Computed values

compound & system & theory & remark & log10 of the number of permeation-barrier crossings per pore per second from feed gas at 1 bar and 25 °C & log10 of the number of permeation-barrier crossings per pore per second from feed gas at 1 bar and 400 °C \\
\hline
one Ar atom on free-standing monolayer h-BN with a ten-atom hole (two fused rings) whose 8 rim atoms each carry one H & the relaxed defect's two sides differ, and one is called the upper & transition-state theory on rev-vdW-DF2 on r2SCAN+rVV10 geometries & not checked against measurements; rough, by a factor of ten or more; no tunnelling & 3.3 & 5.1 \\